DFT results

Task: estimate the HSE result for Al3PBiSb in P3m1.
Answer: Debye temperature from elastic wave velocities 301.9 K

Task: estimate the GGA-PBEsol result for ordered In₀.₇₅Al₀.₂₅As₀.₂₅Sb₀.₇₅ in Amm2 (remark: without LO-TO splitting).
Answer: maximum zone-center phonon frequency (no LO-TO splitting) 311 cm^-1

Task: estimate the PET-MAD-S 1.6+D3(BJ) (machine-learned potential) result for FrLiMgTeSe in C2221.
Answer: volume 31.3 A^3/atom

Task: estimate the GGA-PBEsol result for BeZn₂STe₂ in P6₃mc (remark: without LO-TO splitting).
Answer: maximum zone-center phonon frequency (no LO-TO splitting) 579 cm^-1

Q: What does WC give for YLaAl₄ in F4̄3m (at the lattice parameters of YScAl₄)?
A: The calculated bandgap is 0.00 eV.

Task: estimate the r²SCAN result for Rb₂ZrClI₃Br₂ in Cm.
Answer: lattice parameter a 10.61 angstrom, unit cell dimension b 11.70 angstrom, lattice parameter c 7.695 angstrom, crystal density 3.949 g/cm³, average distance from each atom to its closest neighbor 2.862 angstrom and cell angle beta (conventional cell) 132.5 deg

Task: estimate the r²SCAN result for HgO in R3m (remark: doubtful: two programs disagree under PBEsol).
Answer: lattice parameter c 25.20 angstrom

Q: What does MS-B86bl give for Co₃Si in P6₃/mmc (uniaxially strained by +2.4% along [0001], zero transverse strain)?
A: The DOS within ~0.2 eV of EF is 0.831 states/eV per atom, the E_strain is 8.778 meV per atom and the applied uniaxial stress (σ > 0 for tension) is 11.45 GPa.

Task: estimate the GGA-PBEsol result for VGa2F4 in I4/mmm.
Answer: elastic modulus C44 14.98 GPa, maximum local spin moment 1.622 μB, VRH Poisson's ratio 0.282, longitudinal sound velocity vl (polycrystalline) 5.282 km s⁻¹, transverse elastic wave velocity in the polycrystal 2.912 km s⁻¹ and Debye temperature from elastic wave velocities 376.1 K

Q: What does GGA-PBEsol give for ScPt₅Si in P4/mmm?
A: The ρ(300 K) is 11.3 μΩ-cm.

Task: estimate the GGA-PBEsol result for Ta₂TiMo₉ in Immm.
Answer: volume 15.6 A^3/atom

Q: What does HSE give for Sc2SnP in Cmcm?
A: The DOS within ~0.2 eV of EF is 0.289 states/eV per atom, the Voigt–Reuss–Hill shear modulus is 50.46 GPa, the VRH Young's modulus is 126.7 GPa, the VRH Poisson's ratio is 0.255, the longitudinal sound velocity vl (polycrystalline) is 5.734 km s⁻¹ and the transverse elastic wave velocity in the polycrystal is 3.288 km s⁻¹.

Task: estimate the HSE result for ordered Cs₀.₅Rb₀.₅NaTiO₃ in Amm2 (+3.6% strain applied along the [100] axis).
Answer: calculated lowest direct band-gap energy E_dir 5.273 eV

Q: What does SG4 give for YZn₂SbO₆ in R3?
A: The average ε∞ is 4.406, the isotropically averaged refractive index n(λ → ∞) is 2.099 and the signed birefringence (nε − nω) is -0.033.

Q: What does HSE12s give for Ca2AgCd in Fm-3m?
A: The DOS within ~0.2 eV of EF is 0.810 states/eV per atom, the average band velocity magnitude at EF is 6.361 10⁵ m/s, the Voigt–Reuss–Hill shear modulus is 15.38 GPa, the VRH Young's modulus is 39.71 GPa, the elastic modulus C11 is 45.46 GPa and the elastic modulus C12 is 24.76 GPa.

Task: estimate the HISS result for In₂GeS in I4̄2d (remark: doubtful).
Answer: harmonic mean of the directional hole effective masses 0.242 m_e

Task: estimate the DFT-LDA result for ZrGe in Cmcm (biaxially strained by +3% in the (001) plane, cell otherwise fixed).
Answer: lowest zone-centre optic mode frequency (negative when imaginary) 86.60 cm^-1

Task: estimate the HSE result for Ra₄AsP₃H₄ in R3m (remark: doubtful: it includes the strain energy of another functional's geometry).
Answer: enthalpy of mixing ΔH_mix from the R3m end members RaAsH and RaPH 2.042 meV per atom

Task: estimate the r²SCAN result for ordered Ge₀.₂₅Si₀.₇₅ in R3̄ ((0001) plane strained biaxially by -0.5%).
Answer: lattice parameter a 9.461 angstrom, lattice parameter c 5.822 angstrom, crystal density 3.463 g/cm³, average distance from each atom to its closest neighbor 2.343 angstrom, minimum first-shell coordination distance d_min of Si 2.314 angstrom and longest center-to-vertex distance in the Si coordination polyhedron 2.436 angstrom

Q: What does PET-MAD-S 1.6 (machine-learned potential) give for ordered KNaSe₀.₅Te₀.₅ in P4mm?
A: The Voigt–Reuss–Hill shear modulus is 12.31 GPa, the VRH Young's modulus is 30.79 GPa, the elastic modulus C11 is 42.75 GPa, the elastic modulus C12 is 4.93 GPa, the elastic modulus C13 is 14.22 GPa and the elastic modulus C33 is 33.11 GPa.

Task: estimate the HISS result for AlGe₃C₃N in Pm.
Answer: CBM effective mass 0.40 m_e

Task: estimate the GGA-PBEsol result for Sc₂YAl₂N₅ in R3m ((0001) plane strained biaxially by +1.5%).
Answer: volume 10.9 A^3/atom

Task: estimate the r²SCAN+SOC result for Ga3AlNAs3 in Pmm2 (remark: doubtful: it includes the strain energy of another functional's geometry).
Answer: formation energy per atom -0.44 eV per atom

Q: What does GGA-PBEsol give for ordered In₀.₇₅Al₀.₂₅As₀.₅Sb₀.₅ in Pmm2?
A: The bulk elastic modulus is 51 GPa.

Task: estimate the rigid-ion Morse (force field) result for ordered Mg₀.₅Zn₀.₅O in R3̄m (shear strain of +1.8% between the [0001] and [112̄0] directions).
Answer: E_strain 0.966 meV per atom and σ_shear 1.853 GPa

Q: What does GGA-PBEsol give for MoHf₂C₃ in P3m1?
A: The formation energy per atom is -0.02 eV per atom.

Task: estimate the HSE result for Ag₅Cu₃ in P4/mmm (+0.75% strain applied along the [110] axis).
Answer: volume 15.6 A^3/atom

Task: estimate the PET-MAD-S 1.6+D3(BJ) (machine-learned potential) result for ordered Ga₀.₅Al₀.₅Te₀.₁₂₅Se₀.₈₇₅ in P3m1.
Answer: elastic modulus C44 8.17 GPa and VRH Poisson's ratio 0.249

Q: What does r²SCAN give for ordered Mg₀.₂₅Cd₀.₅Hg₀.₂₅S in I4̄2m ((001) plane strained biaxially by -1%)?
A: The E_strain is 0.743 meV per atom and the mean in-plane stress (negative in compression) is -0.485 GPa.

Q: What does r²SCAN give for Nb2MoPt in Immm?
A: The DOS within ~0.4 eV of EF is 1.035 states/eV per atom.

Task: estimate the r²SCAN result for Ti3SiC in Pm-3m (on the lattice of Ti3GaC).
Answer: calculated bandgap 0.00 eV

Task: estimate the GGA-PBEsol result for BaYSb in P4/nmm (remark: without LO-TO splitting).
Answer: maximum zone-center phonon frequency (no LO-TO splitting) 165 cm^-1